crystal & symmetry & method & remark & calculated band gap [eV] \\
\hline
CrTiVS4 & Cm, monoclinic & HSE06 & - & 1.31 \\
Hg3TeS2 & Fdd2, orthorhombic & HSE06 & without spin-orbit coupling & 0.11 \\